Simulation summary

1. α-cristobalite SiO$_{2}$(101) with 4.9 Q³ silanols/nm², N atom (in C6H19N3Sb; bonded to 2 C and Sb) of reacted Sb(NMe2)3 (turned into C6H19N3Sb (with H from the slab, on O)), adsorbate coverage of 0.61 per nm²: HSE06 ΔSCF on r2SCAN+rVV10 geometries (remark: its lab check passed, but had no case like this; other products may be lower; less sure, as electrons probably drifted into a level that the hole pulls down) core-level N 1s binding energy (from the vacuum level of the adsorbate-free surface, calibrated to one measured line) 403.29 eV
2. amorphous Si3N4 with 4.3 NH2 and 4.3 NH per nm², surface N atom (bonded to 2 Si, and to Si of the adsorbate; 1.0 Å below the adsorbate-free surface's top heavy atom) beside the adsorbed product of the step N-H* + SiMe3(NMe2) → N-SiMe3* + HNMe2, coverage 0.86 per nm²: HSE06 ΔSCF on r2SCAN+rVV10 geometries (remark: its lab check passed, but had no case like this; one small patch, and a learned potential made the glass; the surface is metastable, as it has a lower form; the product may have lower forms) core-level N 1s binding energy (from the vacuum level of the adsorbate-free surface, calibrated to one measured line) 400.87 eV, core-level N 1s binding-energy shift (relative to the substrate's own line) -0.20 eV